DFT results

Formula, Symmetry, Theory, Maximum local magnetic moment [μ_B], Saturation magnetisation μ_0M_s [T], Magnetic energy difference ΔE = E_other − EFM (lowest-energy other order) [meV per magnetic atom]
Na2MnO3, C2/m, HSE06, 2.67, 0.00, -19